{"formula": "ordered VSe0.75S1.25", "sg": "Cm", "xc": "rev-vdW-DF2", "net moment [μB/atom]": 0.2}
{"formula": "ordered Zr0.5Ti0.5CoCuIn", "sg": "P-4m2", "case": "(110) in-plane biaxial strain of +1.6%", "xc": "HSE06", "density of states within about 0.2 eV of the Fermi level [states/eV per atom]": 0.690, "energy relative to the unstrained cell [meV/atom]": 3.333, "mean in-plane stress, positive in tension [GPa]": 2.278}
{"formula": "AgPt8", "sg": "I4/mmm", "xc": "r²SCAN", "remark": "without LO-TO splitting", "top optical phonon [cm-1]": 190}
{"formula": "CaGeHZn", "sg": "P4/nmm", "xc": "r²SCAN", "resistivity from phonons at 300 K (in the basal plane) [μΩ cm]": 17.61, "resistivity from phonons at 300 K (along c) [μΩ cm]": 56.01, "electron-phonon coupling constant λ": 0.488, "electrons' mean free path at 300 K [nm]": 7.504}
{"formula": "Pt2RhSn2", "sg": "P-3m1", "case": "with the lattice vectors of RhPt2Ga2", "xc": "GGA-PBEsol", "remark": "without LO-TO splitting", "top optical phonon [cm-1]": 272}
{"formula": "Y3BiSe4F4", "sg": "P3m1", "xc": "rVV10", "hole mass (harmonic mean over directions) [m_e]": 0.631, "shear modulus (Hill average) [GPa]": 33.62, "Young's modulus (Hill average) [GPa]": 87.14, "elastic constant C11 [GPa]": 145.5, "elastic constant C12 [GPa]": 79.33, "elastic constant C13 [GPa]": 35.27}
{"formula": "AuCr3Ir2Zr6", "sg": "Cmmm", "xc": "GGA-PBEsol", "energy of formation [eV/atom]": -0.3}
{"formula": "Cu2MgSe3SiTe", "sg": "Cm", "xc": "GGA-PBEsol", "energy of formation [eV/atom]": -0.4}
{"formula": "LaNi4Sr", "sg": "F-43m", "xc": "GGA-PBEsol", "energy of formation [eV/atom]": -0.2}
{"formula": "V2NbMoC3", "sg": "R3m", "xc": "r²SCAN", "computed band gap [eV]": 0.0}
{"formula": "Ga2AlP3", "sg": "Cmc21", "xc": "PET-OMat-S (machine-learned potential)", "energy of formation [eV/atom]": -0.5}
{"formula": "HfTa2Mo", "sg": "P4/mmm", "xc": "r²SCAN", "computed band gap [eV]": 0.0}
{"formula": "ordered Cs0.5Rb0.5Li2P", "sg": "Pmm2", "xc": "MVS", "mean electron mass [m_e]": 0.35}
{"formula": "HfO9Sr3Ti2", "sg": "P-3m1", "xc": "GGA-PBEsol", "computed smallest direct gap [eV]": 2.478}
{"formula": "ordered Mg0.25Zn0.25Cd0.5Te", "sg": "Cm", "xc": "r²SCAN", "volume [Å³/atom]": 33}
{"formula": "La3MgO", "sg": "Pm-3m", "xc": "vdW-DF2", "remark": "doubtful", "density of states within about 0.2 eV of the Fermi level [states/eV per atom]": 0.796}